Formula; Space group; System; Method; Remark; Result
Pca2₁ HfO2 with 3.12% Ca on cation sites, compensated by vacancies on 1.56% of O sites; -; (111) film at +2% biaxial strain, one quasi-random Hf31CaO63 cell, lowest unconstrained path found for polarization reversal in 32 formula units; DFT-PBEsol; "not checked against measurements; the path passes a structure below both polar states"; activation barrier for ferroelectric switching 25.4 meV per formula unit
Os2LaSi2; No. 139; r2SCAN structure; r²SCAN + spin-orbit coupling; -; "areal ballistic conductance for transport normal to the (001) plane 0.601 ×10¹⁵ S/m²; areal ballistic conductance for transport normal to the (100) plane 0.381 ×10¹⁵ S/m²; areal ballistic conductance for transport normal to the (110) plane 0.387 ×10¹⁵ S/m²; areal ballistic conductance for transport normal to the (101) plane 0.423 ×10¹⁵ S/m²; areal ballistic conductance for transport normal to the (111) plane 0.389 ×10¹⁵ S/m²"
initially bare monoclinic HfO2(-111), after adsorbing 0.8 HF per nm²; -; 1.31 nm² cell; r²SCAN+rVV10; "a rebuilt layer, which a real surface needn't reach; from a provisional projection"; "initial-state average ICOHP of the back bonds to O left unbroken, for surface Hf that gains 1 added F neighbours -4.30 eV; post-modification mean ICOHP of surviving back bonds to O at surface Hf bonded to 1 added F -4.34 eV"
beta-silicon nitride; -; La substituting for Si (La_Si), charge -1, La relaxed off the site, like an interstitial beside a vacancy; DFT-PBEsol; its small supercell probably lowers the symmetry; "interatomic distance between La and the 5th nearest of the nitrogen atoms neighboring it or its starting position 3.99 angstrom; stretching constant k(La–N) for the 5th nearest N among atoms neighboring La or its starting site -0.5 eV/Å²"